Calculations on the CF3⁻ + CH2OH⁺ ion-pair channel of gas-phase CF3CH2OH under electron impact (parent molecule: 2,2,2-trifluoroethanol) with CCSD(T)//ωB97X-D3(BJ) (remark: not checked against measurements) yield a thermochemical threshold energy at 0 K of 9.85 eV.
Calculations on the gas-phase dissociative electron attachment e⁻ + Mo(CO)(PF3) → Mo(CO)⁻ + PF3 with PBE0-D3(BJ)//ωB97X-D3(BJ) (remark: not checked against measurements; a ground state's spin is unsure) yield a thermochemical threshold energy at 0 K of 0.82 eV.
Calculations on the gas-phase dissociative electron attachment e⁻ + HfCp2H → HfCpH + Cp⁻ with PBE0-D3(BJ)//ωB97X-D3(BJ) (remark: not checked against measurements; a ground state's spin is unsure; a structure keeps a stray imaginary mode) yield a thermochemical threshold energy at 0 K of 3.13 eV.
Calculations on the reaction SbH2(g) + e⁻ → SbH⁺(g) + H⁻(g) + e⁻ with B2GP-PLYP-D3(BJ)//ωB97X-D3(BJ) (remark: not checked against measurements) yield a thermochemical threshold energy at 0 K of 10.61 eV.
Calculations on the reaction SiF(OH)(g) + e⁻ → Si(OH)⁺(g) + F(g) + 2e⁻ with ωB97M-V//ωB97X-D3(BJ) (remark: not checked against measurements) yield a thermochemical threshold energy at 0 K of 13.02 eV.
Calculations on the gas-phase dissociative ionization e⁻ + P(vinyl)3 → P(vinyl)2 + C2H3⁺ + 2 e⁻ with ωB97M-V//ωB97X-D3(BJ) (remark: not checked against measurements) yield a thermochemical threshold energy at 0 K of 11.60 eV.
With r2SCAN-D4//ωB97X-D3(BJ), we obtain for the gas-phase dissociative ionization e⁻ + AlMe2(PH3) → AlMe2 + PH3⁺ + 2 e⁻ (remark: not checked against measurements) a thermochemical threshold energy at 0 K of 10.19 eV.
With CCSD(T)//ωB97X-D3(BJ), we obtain for the gas-phase ion-pair formation e⁻ + C6H5Br → Ph⁺ + Br⁻ + e⁻ (parent molecule: bromobenzene) (remark: not checked against measurements) a thermochemical threshold energy at 0 K of 8.45 eV.
Calculations on the gas-phase dissociative ionization e⁻ + ZrCl(OEt) → ZrCl + OEt⁺ (rearranged) + 2 e⁻ with CCSD(T)//ωB97X-D3(BJ) (remark: not checked against measurements; a ground state's spin is unsure) yield a thermochemical threshold energy at 0 K of 11.77 eV.
With ωB97M-V//ωB97X-D3(BJ), we obtain for the gas-phase dissociative electron attachment e⁻ + TeMe(CF3) → TeMe + CF3⁻ (remark: not checked against measurements) a thermochemical threshold energy at 0 K of 0.43 eV.
With B2GP-PLYP-D3(BJ)//ωB97X-D3(BJ), we obtain for the gas-phase ion-pair formation e⁻ + AlH3(thf) → AlH2(thf)⁺ + H⁻ + e⁻ (thf: tetrahydrofuran) (remark: not checked against measurements) a thermochemical threshold energy at 0 K of 8.04 eV.
Calculations on the gas-phase ion-pair formation e⁻ + Ru(CO)2(PMe3) → Ru(CO)(PMe3)⁻ + CO⁺ + e⁻ with PBE0-D3(BJ)//ωB97X-D3(BJ) (remark: not checked against measurements) yield a thermochemical threshold energy at 0 K of 15.49 eV.